Simulation summary

According to RPBE on r2SCAN geometries, vacancy-mediated migration of zinc in CW in P$\bar{6}$m2, #187 (substitutional on the C site, paired with V_C) (remark: the same calculation in r2SCAN missed its lab check) has an activation energy of diffusion at a fixed vacancy concentration of 2.35 eV.